Simulation summary

According to PBEsol, AlZn2Ti3 (P4/mmm) has a density of states within about 0.2 eV of the Fermi energy of 0.985 states/eV per atom, a shear modulus (VRH average) of 55.98 GPa, an aggregate Young's modulus Y (VRH) of 145.6 GPa, an elastic tensor component C11 of 152.1 GPa, an elastic tensor component C12 of 106.4 GPa and an elastic tensor component C13 of 102.3 GPa.
According to PET-OMat-S (machine-learned potential), VLa2CdO6 (R-3) has a lowest zone-center optical phonon frequency (negative if imaginary) of -79.97 cm⁻¹.
According to HISS, HgLi2SiSe4 (I-42m) has a calculated energy gap of 2.67 eV.
According to PET-OMat-S+D3(BJ) (machine-learned potential), Li2KP (R3m) (remark: without LO-TO splitting) has a maximum zone-center phonon frequency (no LO-TO splitting) of 485 cm⁻¹.
At the SCAN+rVV10 level, GeF3 (Fm-3m) shows a volume of 16.1 Å^3/atom.
At the LDA level, IrSrAs (P63/mmc) shows a lowest zone-center optical phonon frequency (negative if imaginary) of 54.55 cm⁻¹.
At the r²SCAN level, TaBiS4 (I41/a) shows a formation energy per atom of -0.66 eV atom⁻¹.
According to MACE-MPA-0 (machine-learned potential), AgSrO2 (Cmmm) has a formation energy per atom of -1.57 eV atom⁻¹.
According to PBEsol, GaZn2CaSi (I4mm) (in the unit cell of SrZn2GaSi) has a lowest zone-center optical phonon frequency (negative if imaginary) of 69.24 cm⁻¹.
According to PET-OMat-S (machine-learned potential), In6PSb5 (C222) (under 0.5 GPa pressure) has a volume of 34.2 Å^3/atom.
At the r²SCAN level, AlNi2 (Cmc21) (under 5 GPa pressure) shows a density of states within about 0.2 eV of the Fermi energy of 0.698 states/eV per atom.
According to GW (G0W0 from PBE), TiSi2C3 (P3m1) (at 15 GPa) has a calculated energy gap of 1.68 eV.
According to vdW-DF2, Zn2CuAg (Pmmn) has a calculated energy gap of 0.00 eV.
According to r²SCAN, Al2BaO4 (P6322) ([1-100]–[0001] shear strain: +5.4%) has a strain energy of 4.260 meV atom⁻¹ and a stress in shear of 1.819 GPa.
According to PET-OMAD-S (machine-learned potential), ordered CdS0.2Te0.8 (I-4m2) has a bulk modulus B_0 of 43 GPa.
According to CAM-B3LYP, Ba2TiSnO6 (Fm-3m) has a calculated energy gap of 7.85 eV.